Simulation summary

orthorhombic KSCN(112) surface by the study of adsorption in HSE06 (starting from r2SCAN's structures) -> adsorption energy E_ads of H at the HSE06 level 1.43 eV